An In atom (bonded to 5 O; 3.27 Å from the defect) at interstitial H (charge -1; as H on metal; nearest metals Ga at 1.7 Å, Ga at 2.0 Å, In at 3.1 Å, In at 3.1 Å and In at 3.3 Å) in a-InGaO (In:Ga = 1:1) was studied in LAK on r²SCAN geometries (remark: such values missed their lab check, which had only other elements; a learned potential made the glass; usually not the lowest form at this charge), where its quadrupole coupling C_Q of ¹¹⁵In equals 127 MHz. Within DFT (r2SCAN), a Zn atom (bonded to 4 O; 2.61 Å from the defect) at an O vacancy holding two H (charge +2; as one H on metal and a hydroxyl; the missing O was bonded to 2 In and 2 Zn; nearest metals Zn at 1.8 Å, In at 2.4 Å, In at 2.4 Å, Zn at 2.8 Å and Zn at 3.6 Å) in a-InZnO (In:Zn = 1:5) (remark: not checked against measurements; a learned potential made the glass; without the cell's charged background, about 0.2 eV higher per unit of positive charge; with the core hole its sign may differ) is found to have an initial-state Zn 1s binding-energy shift (relative to its element's mean in the defect-free film) of 0.22 eV and an initial-state Zn 1s binding-energy shift (relative to the same atom without the defect) of 0.23 eV. the reaction MoHCp2* → MoH(Cp)* + (Cp)* on Mo(321) was studied in harmonic transition-state theory on r²SCAN+rVV10//rev-vdW-DF2 (remark: the same calculation in rev-vdW-DF2 missed its lab check on barriers; an adsorbate's ring lies on the surface, and has nearly left its metal), where its log10 of the forward rate constant in s⁻¹ (200 °C) equals 10.6, its log10 of the forward rate constant in s⁻¹ (300 °C) equals 11.0 and its log10 of the forward rate constant in s⁻¹ (400 °C) equals 11.3. Within DFT (r2SCAN), interfacial B in the Ir(111)/N-TaN(0001) coincidence interface (N-terminated TaN, WC structure type) (most stable site, one solute atom per 1.02 nm², matched at 16:13 surface cells, rotated by 13.9°, TaN strained by 2.7% and 2.7%) (remark: an idealized interface, with no sites tried inside the TaN) is found to have a shortest B-N distance from the solute of 1.38 Å, a shortest B-Ir distance from the solute of 1.90 Å, a Bader charge of the B solute of 1.35 e and a Voronoi volume of the B solute of 16.3 Å³. Within r²SCAN+rVV10//rev-vdW-DF2, H2O adsorbed on Al/Ru-terminated RuAl(110) (remark: the same calculation in rev-vdW-DF2 missed its lab check; the slab's lower magnetic state isn't used) is found to have an adsorption energy (negative if bound) of -0.66 eV. Within r²SCAN+rVV10 on r²SCAN geometries, the recoil ejection of F from the surface of monolayer of MoS2, then modified (added F: 2.9 per nm²) (kick along the outward normal to the F atom, which has 1 F-Mo bond to the surface and is outermost, 1.40 nm² cell at 0 K) (remark: not checked against measurements) is found to have a frozen-atom removal energy (to take neutral F far away with every atom frozen) of 4.94 eV. The reaction Si-O + CH3OH → Si-OCH3 + H-O of one molecule with one Si-O bond in Si₂N₂O with an amorphous structure (at one 1.63 Å bond picked for a low transition state, with the attacked Si bonded to 3 O and 1 N, and the leaving O to 2 Si at an angle of 122° to the bond) was studied in transition-state theory on r²SCAN+rVV10 (remark: not checked against measurements; a learned potential made the glass; the attacked bond doesn't fully break; no tunnelling or back reaction), where its log10 of the prefactor in s⁻¹ (including the zero-point term, 25 °C) equals 15.2, its log10 of the rate constant in s⁻¹ (once the molecule is beside the bond, 400 °C) equals 9.7, its log10 of the rate per bond in s⁻¹ (in equilibrium with the gas at 1 bar, 400 °C) equals 4.4, its log10 of the prefactor in s⁻¹ (including the zero-point term, 400 °C) equals 14.1, its log10 of the rate constant in s⁻¹ (once the molecule is beside the bond, 900 °C) equals 11.3 and its log10 of the rate per bond in s⁻¹ (in equilibrium with the gas at 1 bar, 900 °C) equals 4.2. Within RPBE + transition-state theory with a kT/h prefactor, a regular As-As bond near the Al₂O₃/As-terminated GaAs(001) interface (1.5 Å into the GaAs from interface 2, the lower As-terminated (001) face of GaAs against Al2O3, total charge 0, reaction: As-As + H2O → As-OH + H-As) (remark: one path at one site in one model; may include a change elsewhere in the stack; more than one step, with one saddle converged; not checked against measurements) is found to have a log10 of the zero-point-corrected forward rate per second (at 125 °C) of -16.5, a log10 of the zero-point-corrected forward rate per second (at 400 °C) of -4.2, a log10 of the zero-point-corrected reverse rate per second (at 125 °C) of -3.3 and a log10 of the zero-point-corrected reverse rate per second (at 400 °C) of 3.6. The reaction N-TaCl4* + N2H4 → N-TaCl3(NHNH2)* + HCl (co-reactant's ligand exchange; following N-H* + TaCl5 → N-TaCl4* + HCl; the grafted Ta is bonded to one N of the surface; one surface proton has also moved) on β-Si₃N₄(0001) with NH₂ at 6.0 × 10¹⁴ cm⁻² and NH at 6.0 × 10¹⁴ cm⁻² (1.50 nm² cell) was studied in transition-state theory on HSE06-D3(BJ)//r²SCAN+rVV10 with a ωB97M-V cluster correction (remark: r2SCAN+rVV10 missed its lab check on barriers; a higher saddle may lie on the way; other bonds change too; the products lie above the transition state), where its log10 of the rate constant of crossing the barrier in s⁻¹ (from the adsorbed state, 400 °C) equals 0.9. an isolated Bi adatom at the A step of stepped Zn(0001) (square microfacet) was studied in transition-state theory on PBEsol with r²SCAN+rVV10's prefactor (remark: the same calculation in r2SCAN+rVV10 missed its lab check on barriers; only a scale, as the barrier is under 3 kT), where its rate per path of descending the step by exchange (25 °C) equals 3.5e+11 s⁻¹, its rate per path of descending the step by exchange (100 °C) equals 4.6e+11 s⁻¹, its rate per path of descending the step by exchange (250 °C) equals 6.3e+11 s⁻¹ and its rate per path of descending the step by exchange (400 °C) equals 7.5e+11 s⁻¹. AlI₂ on the Al/Cu-terminated (101) facet of the θ phase of CuAl₂ was studied in rev-vdW-DF2, where its net Bader charge on the adsorbate equals 0.04 e, its work function change on adsorption (one adsorbate per 1.41 nm²) equals 0.24 eV and its highest harmonic wavenumber of the adsorbate equals 369 cm-1. Within DFT (r2SCAN), In₂O₃:Mn (Ia-3, [Mn] = 9.5×10²⁰ cm⁻³, 3.12% of In sites) (periodic array of neutral dopants, site beside 6 O, at the undoped r2SCAN lattice, site symmetry 2, no spin-orbit coupling) (remark: not checked against measurements; another form is close in energy, and other methods may prefer it) is found to have a magnetic moment per dopant of 4 μB, a magnetic moment on Mn of 3.78 μB and a magnetic moment on Mn's neighbors of 0.01 μB. Within PBEsol on HSE06 geometries, beryllium replacing gallium (Be_Ga) in monoclinic Ga₂O₃ (charge +1, spin 1, on the Ga site with 4 O at a mean 1.84 Å, about C1 symmetry, nucleus: Ga with 4 O at 1.83 to 1.87 Å, 5.13 Å from the atom with the most spin) (remark: a lower, rearranged state exists; the isotropic part lacks core polarization) is found to have an isotropic ⁶⁹Ga hyperfine coupling a of -14.6 MHz and an axial ⁶⁹Ga hyperfine coupling b (A∥ = a + 2b) of 0.45 MHz. Within r²SCAN+rVV10, a supported In_2 cluster on bare RuO₂(110) (lowest form found, unreacted with the surface) (remark: this method missed its lab check; the slab's magnetism may be an artefact) is found to have a binding energy per atom against isolated adatoms (positive if bound) of -0.13 eV, an energy to detach one atom as an isolated adatom of -0.26 eV and a binding energy per atom against free atoms (positive if bound) of 3.17 eV. Within r²SCAN on r²SCAN+rVV10 geometries, a surface O atom (bonded to 2 Hf, and to Mo of the adsorbate; 0.3 Å below the adsorbate-free surface's top heavy atom) beside intact adsorbed MoF6 on clean monoclinic HfO₂(001) surface (coverage 0.95 per nm²) (remark: the surface is metastable, as it has a lower form; partly dissociated, with a bond stretched by over 18%; at best metastable, as a reacted form is lower; a bond of the surface opens) is found to have a Bader charge of O (ground state) of -1.00 e. H₂O₂/F⁻ oxidation of the Si-Si bond in the silicon cluster model SiH₂F-SiH₃, in water (3 further explicit waters, etchant at 1 mol/L, its parts already together, multistep oxidation) was studied in ωB97M-V/SMD//B3LYP-D4 (remark: this method missed its lab check; no saddle was found, so a constrained structure stands in for it), where its Gibbs energy of the first transition state relative to the separated reactants (Si-O forms and H transfer, 25 °C) equals 39.1 kJ/mol. Within hybrid DFT (HSE06), cobalt replacing titanium (Co_Ti) in tetragonal SrTiO₃ in I4/mcm (net spin 4 μB at charge -1 and 3 μB at charge -2) (remark: depends on the cell's size; may include a distortion of the host itself; such energies were too low in their lab check) is found to have a vertical emission energy if radiative (electron capture at charge -1) of 0.60 eV, a vertical photoionization energy (electron release from charge -2) of 2.53 eV, a vertical emission energy if radiative (hole capture at charge -2) of 0.82 eV and a vertical photoionization energy (hole release from charge -1) of 2.75 eV. Al grain boundary diffusion along the Σ9 (221)[11̄0] symmetric tilt boundary in fcc Cu was studied in RPBE (remark: the same calculation in r2SCAN missed its lab check), where its migration barrier of the pair of substitutional Al and a vacancy on Cu sites (along [1-10]) equals 0.39 eV, its migration barrier of the pair of substitutional Al and a vacancy on Cu sites (along [11-4]) equals 0.39 eV, its migration barrier of the Al interstitial or interstitialcy (along [1-10]) equals 0.35 eV and its migration barrier of the Al interstitial or interstitialcy (along [11-4]) equals 0.48 eV. Within rev-vdW-DF2, Br transfer to the surface (TaBr₅* → TaBr₄* + Br*) on the Al-terminated Al₃Ta(110) slab with a preadsorbed H layer of 17.2 atoms nm⁻² (1.4 nm² cell) (remark: this method missed its lab check on clean surfaces' barriers; the saddle has no imaginary mode on a rigid slab; the surface itself rearranges; the layer rearranges into a higher form than its reference, and a lower one may exist; the search may have missed a lower arrangement of the layer; may include a further rebuilding of the surface; the saddle is mainly another motion than the bond's breaking; it binds differently on the clean surface) is found to have an energy of the transition state less that on the clean surface, both relative to the gas of 1.07 eV. The band of the torsion of OH bonded to Si (mixed with the motion of the slab's own bonds; skeletal bend at Si bonded to four O; one mode per cell) at the reacting site before the step O-H* + (O)2Hf(C5H5)(NMe2)* → (O)3Hf(C5H5)* + HNMe2 (earlier: HfCp(NMe2)3 binds at O-H and loses NMe2 as HNMe2, then the grafted group loses NMe2 as HNMe2 to another O-H) on amorphous SiO2 with 4.1 OH per nm² (1.5 nm² cell) was studied in r²SCAN+rVV10 (remark: one small patch, and a learned potential made the glass; less sure, as it couples to atoms that were held), where its share of the named motion in the band equals 46 %. Within r²SCAN-D4//ωB97X-D3(BJ), the gas-phase dissociative ionization e⁻ + VHEt3 → VEt3⁺ (rearranged) + H + 2 e⁻ (remark: not checked against measurements) is found to have a thermochemical threshold energy at 0 K of 8.33 eV. A Zn atom (bonded to 4 O; 3.65 Å from the defect) at interstitial H (charge -1; as H on metal; nearest metals Zn at 1.7 Å, Ga at 1.8 Å, In at 2.6 Å, Ga at 3.0 Å and Zn at 3.0 Å) in amorphous In-Ga-Zn oxide (In:Ga:Zn = 2:1:3) was studied in DFT (r2SCAN) (remark: not checked against measurements; a learned potential made the glass; usually not the lowest form at this charge; without the cell's charged background, about 0.2 eV higher per unit of positive charge; with the core hole its sign may differ), where its initial-state Zn 1s binding-energy shift (relative to its element's mean in the defect-free film) equals 0.14 eV and its initial-state Zn 1s binding-energy shift (relative to the same atom without the defect) equals 0.00 eV. Within DD-PBE0 on HSE06 geometries, the aluminum-aluminum pair (Al_Hf–Al_Hf) in ordered Hf₀.₅Zr₀.₅O₂ in Pc (polar orthorhombic phase, Hf and Zr in alternate (001) planes, charge -1, spin 1/2, about C1 symmetry, nucleus: Zr with 7 O at 2.05 to 2.35 Å, 3.52 Å from the atom with the most spin) (remark: this charge is never the stable one) is found to have a quadrupole coupling eQVzz/h of ⁹¹Zr of -27.3 MHz and a net spin on the atom (in its Voronoi cell) of -0.001 electrons. Within DFT (r2SCAN), an O atom (bonded to 1 In and 2 Ga; 3.00 Å from the defect) at interstitial H (charge -1; as a hydroxyl; nearest metals Ga at 2.4 Å, In at 2.6 Å, Ga at 2.7 Å, Ga at 2.9 Å and Ga at 2.9 Å) in a-InGaO (In:Ga = 1:5) (remark: such values missed their lab check; a learned potential made the glass; metals trap two of the electrons, and in HSE06 such forms are almost never as stable as charge +1) is found to have a quadrupole coupling C_Q of ¹⁷O of 4.59 MHz and a field-gradient asymmetry η of 0.47. the reaction CpH* → (Cp)* + H* on Al-terminated D023-ZrAl3(110) was studied in rev-vdW-DF2, where its C-H distance in the transition state (breaking bond) equals 1.43 Å, its magnitude of the transition state's imaginary frequency (rigid slab) equals 1045 cm-1, its net Bader charge on the adsorbate in the transition state equals -1.30 e and its zero-point correction to the forward barrier equals -0.18 eV. Rh(cod)Cp adsorbed on Rh(100) (cod: 1,5-cyclooctadiene) was studied in rev-vdW-DF2, where its zero-point energy change on adsorption equals -0.08 eV, its net Bader charge on the adsorbate equals 0.09 e, its work function change on adsorption (one adsorbate per 1.82 nm²) equals -1.31 eV and its highest harmonic wavenumber of the adsorbate equals 3109 cm-1. A Si atom (bonded to 3 H and N, and to Ti of the surface) of intact adsorbed SiH3(NiPr2) on bare C54-TiSi2(001) (coverage 0.64 per nm²) was studied in RPBE ΔSCF on r²SCAN+rVV10 geometries (remark: its lab check passed, but had no case like this; the thin slab distorts; the surface is metastable, as it has a lower form; a bond of the surface opens), where its core-level Si 2p3/2 binding energy (from the Fermi level, calibrated to one measured line) equals 100.28 eV and its core-level Si 2p3/2 binding-energy shift (relative to the substrate's own line) equals 1.20 eV. The etch step (*Ge)(*GeH)Ge(OH)2 + HF(g) → (*Ge)GeF(OH)2 + *GeH2 (HF breaking the Ge-Ge chain bond; once the site has reacted with 1 H2O) on H/Ge(110) at a coverage of one H on every top-layer Ge atom (1.36 nm² cell) was studied in r²SCAN+rVV10, where its length of the new Ge-F bond in the product equals 1.80 Å and its length of the new Ge-H bond in the product equals 1.52 Å. substitutional tin (Sn_Ga) with additional hydrogen near the a-HfO₂/a-InGa₃Zn₂O₈ heterointerface (1.2 Å into the amorphous InGa3Zn2O8 from interface 1) was studied in DFT (r2SCAN) (remark: one site in one model; includes a wider rearrangement of the stack; its depth differs with its charge; not checked against measurements), where its binding energy (positive if bound) relative to a free H atom (charge 0 before and after) equals 3.03 eV. Manganese replacing boron (Mn_B) in c-BN (charge +1, spin 1/2, about D2d symmetry, nucleus: N with 3 B at 1.55 to 1.57 Å and 1 Mn at 1.75 Å, 1.75 Å from the atom with the most spin, mean of 4 alike) was studied in hybrid DFT (HSE06), where its principal ¹⁴N hyperfine value (smallest in size) equals -1.47 MHz, its principal ¹⁴N hyperfine value (middle in size) equals -4.42 MHz, its principal ¹⁴N hyperfine value (largest in size) equals -8.12 MHz and its core-polarization part of the isotropic ¹⁴N hyperfine coupling equals 1.65 MHz. Within rev-vdW-DF2, SiH2I2 adsorbed on Si-terminated Mo3Si(110) precovered with 8.9 Si per nm² (1.35 nm² cell) (remark: this method missed its lab check on clean surfaces) is found to have an adsorption energy (negative if bound) of -0.65 eV. the gas-phase proton-transfer reaction AlH(CH₃)₂ + CH₃CH₂OH → Al(CH₃CH₂O)(CH₃)₂ + H₂ was studied in ωB97X-D3(BJ), where its reaction entropy at 298 K and 1 bar equals -40.8 J/(mol K) and its zero-point contribution to the reaction enthalpy equals -13.8 kJ/mol.